{"compound": "Mg₂Ga₂S₂Se₃", "space_group": "P3̄m1", "method": "r²SCAN+rVV10", "orientationally averaged effective hole mass (harmonic average) [m0]": 0.561}
{"compound": "Cl (chlorine)", "space_group": "Cmce", "method": "HSE06+D3", "lowest zone-center optical phonon frequency (negative if imaginary) [1/cm]": 27.72}